First-principles data

Calculations on trigonal Zr₃HfSb₂P₂ (space group P3m1) with optB88-vdW yield a density of states within about 0.4 eV of the Fermi energy of 0.317 states/eV per atom.
Calculations on cubic caesium silver iron chloride with MACE-MPA-0 (machine-learned potential) (remark: not the ground state) yield an arithmetic mean of the Voigt and Reuss shear moduli of 9.36 GPa, a modulus of elasticity (Hill average) of 24.85 GPa, a C11 of 34.17 GPa, a C12 of 18.89 GPa, a C44 of 10.72 GPa and a Voigt-Reuss-Hill Poisson ratio ν_VRH of 0.327.
Calculations on a Sn atom occupying a Bi lattice site (Sn_Bi) (site 2 of 2) in trigonal Bi₂SbSe₃ (space group P3̄m1) (1 out of 12) with rVV10 yield a ΔE_sub of -0.08 eV.
With r²SCAN+D3(BJ), we obtain for monoclinic TaHf₃S₂Te₆ (space group P2/m) a calculated band gap of 0.00 eV.
Calculations on triclinic Pb₆S₂Se₃Te (space group P1̄) with DFT (r2SCAN) yield a cell length a of 4.366 Å, a cell length b of 8.741 Å and a lattice parameter c of 9.764 Å.
Calculations on orthorhombic NbTa₃C₂N₂ (space group Pmm2) with DFT (r2SCAN) yield a cell length a of 2.872 Å, a cell length b of 2.994 Å, a lattice parameter c of 10.36 Å, a volumetric mass density of 12.82 g/cm3, a mean nearest-neighbour (NN) spacing of 2.231 Å and an average distance from Nb to its 6 nearest neighbors of 2.263 Å.
With DFT (r2SCAN), we obtain for Ga substituting for Si (next to 4 Mn and 1 Si) in MnFeSi4 (space group P4/mmm) (1 in 36) a ΔE_sub of 0.15 eV.
With LAK, we obtain for tetragonal Ru₆NbTa₂Ti₃ (space group P4mm) a density of states within about 0.4 eV of the Fermi energy of 0.902 states/eV per atom.
With DD-PBE0, we obtain for a Cs atom occupying a Ba lattice site (Cs_Ba) (site 1 of 3) in hexagonal perovskite Ta₄Ba₅O₁₅ (1 out of 5) a calculated occupied-unoccupied gap of 0.000 eV, a net spin magnetic moment per cell of 1 Bohr magnetons and a maximum site-projected spin moment of 0.147 Bohr magnetons.
Calculations on neutral Rh on the Ir site (Rh_Ir) (site 1 of 2) in orthorhombic RhIr₄Y₂B₄ (space group Fmmm) (supercell of 33 atoms) with DFT (r2SCAN) yield a density of states within about 0.4 eV of the Fermi energy of 0.260 states/eV per atom.
With r²SCAN+rVV10, we obtain for a neutral vacancy on the Te sublattice (V_Te) in orthorhombic manganese ditelluride (MnTe₂) (space group Cmcm) (supercell of 24 atoms) a density of states within about 0.4 eV of the Fermi energy of 0.288 states/eV per atom, a spin polarization P close to the Fermi level of 12.54 %, a net spin magnetic moment per cell of 0.286 Bohr magnetons and a maximum site-projected spin moment of 3.901 Bohr magnetons.
With MS-PBEl, we obtain for the (110) surface of TiAu2Al (space group Fm-3m) (11.3 Å film) (remark: doubtful: it includes the strain energy of another functional's geometry) a specific surface energy of 1.40 J m⁻².
With BLYP, we obtain for neutral Te on the Pb site (Te_Pb) in orthorhombic CdPb₂Te₃ (space group Immm) (30-atom simulation cell, with respect to the elemental phases) (remark: doubtful: it includes the strain energy of another functional's geometry) an E_f of 1.78 eV.
With DFT (r2SCAN), we obtain for Zr substituting for La (14-fold site) in La2In3Al (space group Fmmm) (1 in 12) a cell length a of 7.812 Å, a cell length b of 9.760 Å, a lattice parameter c of 16.85 Å, a doped-site bond distance d_avg, averaged over the 14 nearest neighbours of 3.408 Å and a ΔV_atom/V_atom of -2.042 %.
Calculations on a Mn atom occupying a Mg lattice site (Mn_Mg) in zinc-blende magnesium selenide (1 out of 27) with PBEsol+SOC yield a net spin magnetic moment per cell of 5.001 Bohr magnetons, a maximum site-projected spin moment of 4.278 Bohr magnetons and a maximum absolute local orbital moment of 0.012 Bohr magnetons.
With DFT-LDA, we obtain for the tetragonal InZrSc₂ (100) surface (space group I4̄m2) (6.5 Å thick layer) a work function Φ of 3.14 eV.
With hybrid DFT (HSE06), we obtain for orthorhombic RuTi₃ (space group Cmcm) a density of states within about 0.4 eV of the Fermi energy of 0.589 states/eV per atom.
Calculations on the rhombohedral Ge₂Si₇C (112̄0) surface (space group R3m) (7.5 Å thick layer) with hybrid DFT (HSE06) yield a calculated band gap of 0.00 eV.
Calculations on neutral Ir on the In site (Ir_In) in tetragonal InIr₂Mg (space group P4/mmm) (supercell of 32 atoms) with DFT (PBEsol) yield a density of states within about 0.4 eV of the Fermi energy of 0.466 states/eV per atom.
With DFT (r2SCAN), we obtain for Cr12PdRh3 (space group Fm-3) a density of states within about 0.4 eV of the Fermi energy of 1.323 states/eV per atom and an excess enthalpy over a mechanical mixture of Pm3̄n Cr₃Rh and Pm3̄n Cr₃Pd of -1.853 meV per atom.
Calculations on NaTi7Al4N4 (space group Aem2) (far pair) with r²SCAN-L yield a density of states within about 0.4 eV of the Fermi energy of 0.413 states/eV per atom.
Calculations on Au4ZnHgGe2S8 (space group Pm) with rMS-RPBEl (remark: doubtful: it includes the strain energy of another functional's geometry) yield an E_f of -0.07 eV atom⁻¹.
With PET-MAD-S 1.6 (machine-learned potential), we obtain for a B atom occupying a C lattice site (B_C) in orthorhombic MoVC (space group Pca2₁) (1 out of 8) a ΔE_sub of 0.52 eV.
Calculations on the tetragonal PdZr₂Ge₂ (100) surface (space group P4/mbm) (9.9 Å thick layer) with hybrid DFT (HSE06) yield a density of states within about 0.2 eV of the Fermi energy of 0.509 states/eV per atom.
As measured, ZnO (P63mc) has a band gap of 3.2 eV (300 K). Calculations on rock-salt ZnO (space group Fm-3m) with LAK yield a calculated minimum vertical band gap of 3.212 eV.
With HSE06+D3(BJ), we obtain for trigonal Zr₄S₂Se₅Te (space group P3m1) a density of states within about 0.4 eV of the Fermi energy of 0.122 states/eV per atom.
With r²SCAN+D3(BJ), we obtain for a neutral Nb-on-Mo antisite in NbMoSe4 (space group R3m) (24-atom cell) a mean radial displacement of the defect's first coordination shell (positive outward) of 0.031 Å and a maximum displacement of a host atom from its unrelaxed position of 0.032 Å.
With DFT (PBEsol), we obtain for the tetragonal RhFeBaAs₂ (100) surface (space group I4̄m2) (6.0 Å thick layer) a work function Φ of 3.63 eV.
Calculations on monoclinic Pd₂La₃Ge₄ (space group C2/m) with MS2 (remark: doubtful: it includes the strain energy of another functional's geometry) yield an E_f of -0.96 eV atom⁻¹.
With hybrid DFT (HSE06), we obtain for the tetragonal ZnTl₂F₄ (001) surface (space group I4/mmm) (13.8 Å thick layer) an ionization potential of 6.77 eV.
With DFT (PBEsol), we obtain for MgAg2Zn (space group P4/mmm) a bulk modulus of 90 GPa.
Calculations on CoGe2 (space group C2/m) with PET-OMat-S (machine-learned potential) yield an E_f of -0.13 eV atom⁻¹.